Simulation summary

1. Cr3 O12 Sc2 (P-3), (0001) slab: r²SCAN surface energy γ 0.88 J m⁻²
2. ScFeGe (P-62m), (21-31) surface: r²SCAN surface energy γ 1.65 J m⁻²
3. Mo3Mn (P4/mmm), (100) surface: r²SCAN surface energy γ 2.83 J m⁻²
4. Ag1 Sb1 Se1 (P2₁/c), (0 0 1) slab: r2SCAN+rVV10 surface energy γ 0.30 J m⁻²
5. Bi1 Ga1 O3 (P3₁), (11-22) slab: r²SCAN surface energy γ 0.81 J m⁻²
6. K3 Mo1 N3 (Cmcm), (1 1 0) slab: r²SCAN surface energy γ 0.63 J m⁻²
7. nickeline (NiAs) (P6₃/mmc), (10-11) slab, spin-restricted: r²SCAN surface energy γ 0.89 J m⁻²
8. CaCeBiAuO6 (P2/m), (210) surface: GGA-PBEsol surface energy γ 0.58 J m⁻²
9. KTlBr4 (Pnna), (121) surface: r2SCAN+rVV10 surface energy γ 0.18 J m⁻²
10. As4 Ba2 Fe3 Ir1 (C222), (0 1 0) slab: r²SCAN surface energy γ 0.64 J m⁻²
11. AgSnF₅·H₂O (Pc), (0 0 1) slab: r²SCAN (remark: may be polar) surface energy γ 0.35 J m⁻²
12. CuV8O20 (Amm2), (011) surface: r²SCAN surface energy γ 0.62 J m⁻²
13. Al2 Be1 In1 N5 Si1 (P1), (1 0 -1) slab: r²SCAN surface energy γ 1.81 J m⁻²
14. As6 Ba3 Fe4 Pd2 (I4/mmm), (1 0 3) slab: r²SCAN surface energy γ 0.75 J m⁻²
15. Al2 As1 P1 (I-42d), (2 1 1) slab: r²SCAN surface energy γ 1.15 J m⁻²
16. LiMnNiGe (F-43m), (331) surface: r²SCAN surface energy γ 1.29 J m⁻²